First-principles data

We ran LDA on the sodium lutetium bromide Na3LuBr6 in R3 (remark: doubtful: it includes the strain energy of another functional's geometry) and found that its formation energy is -1.91 eV/atom.

When the tin lead silicide SnPbSi in Imm2 is calculated with LDA, the lowest ω_opt(Γ) (< 0 if imaginary) is 26.43 cm⁻¹.

When Ta3GaC2 in P63/mmc is calculated with HSE06, the formation energy is -0.71 eV/atom.

We ran PET-OMAD-S (machine-learned potential) on SnCd4SiO8 in F-43m and found that its longitudinal sound speed in the polycrystalline material is 5.417 km/s, its aggregate shear-wave velocity V_S is 2.366 km/s and its Debye temperature from elastic constants is 340.1 K.